DFT results

We ran ωB97X-D3(BJ) on gaseous SeCl(NHtBu) (name: (tert-butylamido)chloroselenium) and found that its Hirshfeld partial charge on selenium is 0.15 e, its Hirshfeld partial charge on chlorine is -0.18 e and its net Hirshfeld charge of the tert-butylamide ligand is 0.02 e. We ran HSE06-D3(BJ) on the band of the bend of OH bonded to Si (mixed with the Si-O stretch of OH bonded to Si; motion of the slab's own bonds; 2 modes per cell) at the reacting site before the step O-H* + HfI4 → O-HfI3* + HI on α-cristobalite SiO2(101) with 4.9 single silanols per nm² (1.6 nm² cell) (remark: not checked against measurements) and found that its infrared band strength per cell for out-of-plane polarisation is 0.7 km/mol. We ran RPBE ΔSCF on r2SCAN+rVV10 geometries on an N atom (in C8H24N4Ta; bonded to 2 C and Ta; one of 3 alike) of reacted Ta(NMe2)5 (split into C8H24N4Ta (on Co and Si) and C2H6N (on Si)) on clean Si-Co-Si trilayer-terminated CoSi2(111) (θ = 0.91 nm⁻²) (remark: not checked against measurements; other products may be lower) and found that its core-level N 1s binding-energy shift (relative to N bonded to 2 C and Ta in gaseous Ta(NMe2)5, a mean over 5 such atoms, after adding the adsorbate-free surface's work function) is 0.26 eV. We ran HISS on a zinc dopant on a titanium site (Zn_Ti) in anatase titania (space group No. 141) (total spin moment of 2 μB in the +2 charge state and 1 μB in the +1 charge state) (remark: the same atoms are lower as another defect; from an extrapolated curve; such barriers missed their lab check, and real ones can be far lower) and found that its Marcus electron-capture barrier, q = +2 is 0.49 eV. We ran DD-PBE0 on HSE06 geometries on La on Hf's site next to Mg on Hf's site in HfO2 (space group Pca21) (charge 0, spin 1/2, about C1 symmetry, nucleus: Mg with 7 O at 2.00 to 2.46 Å, part of the defect, 2.46 Å from the atom with the most spin) (remark: the electron may be partly the host's own; the isotropic part lacks core polarization) and found that its isotropic part of the ²⁵Mg hyperfine tensor is 0.74 MHz and its anisotropic ²⁵Mg hyperfine coupling constant b (A∥ = a + 2b) is -0.23 MHz. We ran rev-vdW-DF2 on adsorbed OH on Mo(110) with preadsorbed CO at 10.7 per nm² (cell cross-section 1.12 nm^2) and found that its net Bader charge of the adsorbate is -0.56 e, its work function shift upon adsorption is -0.13 eV and its highest harmonic vibrational frequency of the adsorbate is 3509 cm^-1. When the reaction O-Zr(NEtMe)3* + H2O → O-Zr(NEtMe)2(OH)* + HNEtMe (co-reactant's ligand exchange; following O-H* + Zr(NEtMe)4 → O-Zr(NEtMe)3* + HNEtMe; the grafted Zr is bonded to one O and one OH of the surface) on hydroxylated hexagonal La2O3(0001), with 10.0 OH per nm² (1.20 nm² cell) is calculated with HSE06-D3(BJ)//r2SCAN+rVV10 (remark: r2SCAN+rVV10 missed its lab check on barriers; a higher saddle may lie on the way; the barrier may be largely the molecule's release from another site; the saddle covers only a later part of the step), the forward reaction barrier from the adsorbed state is 0.20 eV, the transition-state energy relative to the separated reactants is -0.64 eV and the maximum uphill energy along the full pathway through desorption, from any state to any later one is 1.22 eV. When a strontium dopant on a hafnium site adjacent to a carbon dopant on an oxygen site (Sr_Hf–C_O) in ordered Hf0.5Zr0.5O2 (space group No. 7) (polar orthorhombic phase, Hf and Zr in alternate (001) planes, charge +1, spin 1/2, on the O site with 2 Hf and 2 Zr at a mean 2.19 Å, about C1 symmetry, nucleus: Zr with 7 O at 2.01 to 2.31 Å, 3.26 Å from the atom with the most spin) is calculated with PBEsol on HSE06 geometries (remark: this charge is never the stable one; the isotropic part lacks core polarization), the ⁹¹Zr dipolar hyperfine term T (A∥ = a_iso + 2T) is -2.34 MHz.